Simulation summary

With r2SCAN+rVV10, we obtain for acetone adsorbed on bare Ir(111) (associative (non-dissociative) adsorption at 0.98 nm⁻²) a shortest bond from adsorbate O to surface Ir of 2.13 Å, a largest change in C-C bond length on adsorption of -0.030 Å, a largest change in C-O bond length on adsorption of 0.027 Å and a largest change in C-H bond length on adsorption of 0.013 Å.